Simulation summary

At the DFT (r2SCAN) level, a Si vacancy near the interface of HfO2 on Si(001) (1.6 Å into the Si from interface 2, the lower (001) face of Si against HfO2, at a site bonded to 4 Si) (remark: one site in one model; the defect moves or rebonds away from this site; includes a wider rearrangement of the stack; not converged with the cell's size; the same calculation in HSE06 missed its lab check) shows an ε(+2/+1) − E_VBM, Si of 0.13 eV.

At the DD-r2SCAN level, Be on C's site next to Sn on C's site in C (Fd-3m) (in its lowest form at each charge) shows a transition level ε(0/-1) measured from the VBM of 5.13 eV, a d(E_T − E_V)/dp, 0/-1 level of 14 meV/GPa and a pressure coefficient of E_C − ε(0/-1) of -8 meV/GPa.

According to r2SCAN+rVV10 with PBEsol's Born charges and ε∞, perovskite SrZrO3:Zn,Nb (1 Zn_Zr + 2 Nb_Zr per 8 f.u.) (lowest arrangement found, stress-free, space group P-1, pseudocubic axes a ≤ b ≤ c, single domain at 0 K and fixed strain) (remark: this method missed its lab check) has a mean static dielectric constant ε_0 of 45.9, an a-axis static dielectric constant of 45.2, a static dielectric constant along b of 46.4 and a static permittivity parallel to the c axis of 46.1.

According to optB88-vdW//rev-vdW-DF2, CH3F adspecies on the Al termination of NiAl(100) (remark: the same calculation in rev-vdW-DF2 missed its lab check) has a binding energy to the surface (negative if bound) of -0.44 eV and an energy of formation from CH4(g), HF(g) and H2(g) of 0.63 eV.

According to r2SCAN+rVV10, the reaction W-O + H2 → W-H + H-O of one molecule with one W-O bond in amorphous WO3 network (at one 1.69 Å bond picked as typical, with the attacked W bonded to 5 O, and the leaving O to 1 W) (remark: a learned potential made the glass; its cells are open ones, with large voids) has a zero-point shift in the energy of the molecular precursor state at the bond (free gas and empty glass as reference) of 0.07 eV.

According to optB88-vdW//rev-vdW-DF2, SiH3CH3* → SiH2CH3* + H* over Si-terminated tetragonal MoSi2(112) in the presence of 4.0 PF3 per nm² (1.24 nm² cell) (remark: the same calculation in rev-vdW-DF2 missed its lab check on clean surfaces' barriers; the layer has a lower arrangement that the search missed; the surface itself rearranges; counts from the reactant's rearranged layer; the top may be too high, as its layer is in a higher form than the reactant's; the search may have missed a lower arrangement of the layer; only an estimate, as no saddle converged) has an apparent activation barrier, referenced to the gas-phase reactant of 0.45 eV.

At the RPBE//rev-vdW-DF2 level, CH2CHCH2* → CH2CHCH* + H* on Al/Rh-terminated RhAl(110) with 5.9 preadsorbed AlCl per nm² (1.01 nm² cell) (remark: not checked against measurements; an adsorbed state may be short-lived) shows a reaction energy at infinite separation of the adsorbed species of 1.29 eV.

According to r2SCAN+rVV10, Mn_4 on O-terminated TiN(111), O filling every site of the next N layer (lowest form found, unreacted with the surface) (remark: this method missed its lab check; an idealized termination) has a per-atom dissociation energy of the supported cluster into isolated adatoms of -0.02 eV, an E_(N−1) + E_1 − E_N (adsorbed clusters and isolated adatom) of -0.08 eV, a binding energy per atom relative to free atoms (positive = bound) of 2.70 eV and a ΔE of fission into supported clusters of size 2 and 2 of 0.15 eV.

According to r2SCAN+rVV10, the reaction Si-N + HBr → Si-Br + H-N of one molecule with one Si-N bond in amorphous Si4O5N2 network (at one 1.75 Å bond picked for a low transition state, with the attacked Si bonded to 2 O and 2 N, and the leaving N to 3 Si at angles of 115° and 129° to the bond, with the molecule beside it, before it reacts) (remark: a learned potential made the glass) has an interatomic distance from the attacked Si center to the leaving-group N of 1.75 Å, a Si–Br distance (attacked atom to the molecule's Br) of 3.53 Å, a distance between the Br of the molecule and the transferred H of 1.44 Å and a distance d(N–H) between the leaving and transferred atoms of 3.84 Å.

According to binary-encounter-Bethe (BEB) theory on Hartree-Fock orbitals with an ωB97M-V threshold, gaseous AlMe2 (name: dimethylaluminium) (remark: this method missed its lab check) has a maximum total electron-impact ionization cross section of 9.81 Å².

According to HSE06 on r2SCAN geometries, orthorhombic N2OSi2 (#36) (sinoite structure, axes c < b < a, in shear on (001) along [010], other stresses relaxed) (remark: the same calculation in r2SCAN missed its lab check) has an ideal shear strength τ_max (estimated at the strain where the r2SCAN stress peaks) of 24.0 GPa.

According to hybrid DFT (HSE06), the fluorine–barium complex (F_{i}–Ba_{Hf}) in monoclinic HfO2 (charge 0, spin 1/2, about C1 symmetry, nucleus: O with 3 Hf at 2.06 to 2.18 Å and 1 Ba at 2.52 Å, 4.79 Å from the atom with the most spin) (remark: a lower, rearranged state exists) has an isotropic part of the ¹⁷O hyperfine tensor of -5.12 MHz, an anisotropic ¹⁷O hyperfine coupling constant b (A∥ = a + 2b) of -2.44 MHz, a ¹⁷O NQCC of 0.42 MHz, an EFG asymmetry parameter η of 0.86, a local spin population from Voronoi analysis of 0.014 electrons and a N_s↑ − N_s↓ in the atom's PAW sphere of 0.001 electrons.